TiSSe, freestanding sheet; r2SCAN; work function 5.53 eV
NpSO<sub>5</sub>, freestanding sheet, +3.6% equibiaxial in-plane strain; PBEsol (remark: doubtful); work function 6.49 eV
MoReSe<sub>4</sub>, freestanding sheet; r2SCAN+SOC; work function 4.43 eV
TaMoS<sub>2</sub>Se<sub>2</sub>, freestanding sheet, uniaxially strained by +1% along a shortest lattice vector; BEEF-vdW (remark: doubtful); work function 6.14 eV
SnZrS<sub>2</sub>Se<sub>2</sub>, freestanding sheet, at the lattice parameters of SnGeS<sub>2</sub>Se<sub>2</sub>; PBEsol (remark: doubtful); work function 5.78 eV
HfZrTaS<sub>6</sub>, freestanding sheet, +1.2% equibiaxial in-plane strain; HSE06 (remark: doubtful); work function 5.21 eV
TaS<sub>2</sub>, freestanding sheet, ε<sub>yy</sub> = +2.4%, other strain components zero, y in-plane and ⊥ shortest lattice vector; LDA; work function 6.24 eV
OsReO6, sheet, +1.6% biaxial strain in its plane; r2SCAN+rVV10 (remark: doubtful); work function 6.15 eV
GeSeTe, sheet; r2SCAN; work function 5.32 eV
Sn4Se3Te5, sheet; PBEsol (remark: doubtful); work function 5.24 eV
K<sub>2</sub>O, freestanding sheet, at the lattice parameters of Tl<sub>2</sub>O; PBEsol (remark: doubtful); work function 1.71 eV
NbO<sub>2</sub>, freestanding sheet; PBEsol; work function 5.45 eV